HISS predicts that In4GaP3As2 in Imm2 (lattice fixed to that of In4GaP3Sb2) has a calculated Eg^dir of 0.712 eV.

LDA gives Mn6Mo2W in Fmmm (remark: doubtful) a near-Fermi-level density of states (DOS, window half-width ≈ 0.4 eV) of 1.572 states/eV per atom, an electron spin polarization in an energy window around EF of 28.45 % and a maximum atom-resolved spin moment of 1.844 μ_B.

r²SCAN gives Be3Hg2Se3Te2 in Cm a calculated Eg of 0.7 eV.

PBEsol gives Ag3SF2 in C2/m a near-Fermi-level density of states (DOS, window half-width ≈ 0.4 eV) of 0.263 states/eV per atom.

PET-OMAD-S (machine-learned potential) predicts that orthorhombic NiGe in Pnma (ε_[001] = -2%, uniaxial) has a lowest zone-centre optic mode frequency (negative when imaginary) of 105.8 cm-1.

r²SCAN gives Ag2Ga2GeO6 in C2/m (at 9 GPa) a lowest zone-centre optic mode frequency (negative when imaginary) of 41.60 cm-1.

PET-OMat-S (machine-learned potential) gives Ir2PtNi in I-4m2 (+1.5% biaxial strain in the (001) plane) a lowest zone-centre optic mode frequency (negative when imaginary) of 130.6 cm-1.

HSEsol gives TiNiGe in P-62m a near-Fermi-level density of states (DOS, window half-width ≈ 0.4 eV) of 0.369 states/eV per atom.

PBEsol predicts that Au2CaGeSe2Te2 in C2 has a bulk elastic modulus of 26 GPa.

r2SCAN+D3(BJ) predicts that Rb2SnTeO6 in R3 has a relative permittivity εr (electronic contribution, averaged over directions) of 3.056, a n_avg (long-wavelength limit, mean over directions) of 1.748 and an optical anisotropy Δn (ne − no) of -0.138.

PBEsol gives MgZn3O4 in Amm2 a lowest zone-centre optic mode frequency (negative when imaginary) of 57.40 cm-1, a lattice thermal conductivity at 300 K, averaged over x, y and z of 19.84 W m-1 K-1 and an isotopically pure lattice thermal conductivity κ_pure at 300 K, averaged over x, y and z of 20.87 W m-1 K-1.

MEAM (force field) predicts that B1 NbC (ε_[111] = +2.25%, uniaxial) (remark: without LO-TO splitting) has a highest optical phonon frequency at Γ of 534 cm-1. Experiment gives unstrained NbC (Fm-3m) a zone-centre TO phonon of 17 THz (zone-centre optical mode, TO and LO not distinguished).

DD-RSH-CAM gives BaCa2Ta2O8 in R3m a calculated Eg of 7.2 eV.

r²SCAN gives LaYRu2Co2B4 in C222 (+1.5% uniaxial strain along [100]) a lowest zone-centre optic mode frequency (negative when imaginary) of 109.0 cm-1.

r²SCAN gives MgGa5 in P-62m an enthalpy of formation of 0.1 eV per atom.

r²SCAN predicts that Fe6ZnGe in P4/mmm (+1.6% biaxial strain in the (001) plane, other dimensions held) has a magnetic moment of 1.9 μB per atom.

GFN1-xTB (tight binding) gives WPt8 in I4/mmm a bulk elastic modulus of 187 GPa.

PET-OMat-S (machine-learned potential) predicts that NbRh2Al3 in P4/mmm has a frequency of the highest optical mode at Γ in the computed cell of 372.9 cm-1.

HSE06 predicts that Cd5S4Te in I-4m2 has a calculated Eg^dir of 1.384 eV. When CdS0.8Te0.2 (alloy, wurtzite, P63mc) is measured, the optical gap is 2.0 eV (film, direct allowed transition, optical transmission).

r²SCAN gives Ta2AgAl5 in P4/mmm a unit-cell edge length a of 3.890 Å, a c of 8.592 Å, a calculated density of 7.723 g cm⁻³ and a ⟨dNN⟩ of 2.751 Å.

evGW@r2SCAN predicts that In7AlAs8 in F-43m has a calculated Eg of 0.6 eV.

PET-OMAD-S (machine-learned potential) predicts that KCdSb in P4/nmm has an enthalpy of formation of -0.4 eV per atom.

HSE03 predicts that Sc4PSe3 in Pm-3m ((111) in-plane biaxial strain of +2%) (remark: without LO-TO splitting) has a highest optical phonon frequency at Γ of 283 cm-1.

rev-vdW-DF2 predicts that Ca4Pd4ZnHg in C2/m (remark: doubtful: it includes the strain energy of another functional's geometry) has an enthalpy of formation of -0.7 eV per atom.

rev-vdW-DF2 gives Ag2ZnGeTe4 in I-42m (remark: without LO-TO splitting) a highest optical phonon frequency at Γ of 204 cm-1.

r²SCAN gives OsGaCl6 in R-3m (remark: not the ground state) an enthalpy of formation of -0.8 eV per atom.

HSE06 gives TaW2MoP4 in Amm2 a calculated Eg of 0.0 eV.

optB88-vdW gives Cu2ZnPbS2Se2 in Fmm2 a Debye temperature from elastic constants of 210.5 K.

r²SCAN gives Cd2Be3S2Te3 in R3m an effective mass of electrons of 0.24 m₀.

LAK predicts that B2 VRu has a near-Fermi-level density of states (DOS, window half-width ≈ 0.2 eV) of 1.546 states/eV per atom and an avg. Fermi velocity vF of 3.130 10⁵ m/s.

PBEsol predicts that SrCa2LiN in P4/mmm has a lowest zone-centre optic mode frequency (negative when imaginary) of 109.7 cm-1, a phonon-limited in-plane resistivity ρab at 300 K of 25.21 μΩ·cm, a c-axis ρe-ph at 300 K of 22.87 μΩ·cm, an electron-phonon coupling strength λ of 0.226 and an electron MFP at 300 K of 7.700 nm.

PBEsol gives InGa5B2As8 in R3m an enthalpy of formation of -0.1 eV per atom.